{"formula": "trigonal W2VSe4Te2", "sg": "P3m1, no. 156", "case": "-3% biaxial strain in the (0001) plane", "xc": "rVV10", "lattice constant a [Å]": 3.322, "lattice constant c [Å]": 21.16, "density [g/cm³]": 8.128, "mean distance to the nearest neighbour [Å]": 2.612, "shortest distance from V to its first shell of neighbours [Å]": 2.698, "longest distance from V to its first shell of neighbours [Å]": 2.700}
{"formula": "tetragonal CdPbSeTe", "sg": "P4/nmm, no. 129", "case": "at 2 GPa", "xc": "MACE-MPA-0 (machine-learned potential)", "volume [Å³ per atom]": 29.1}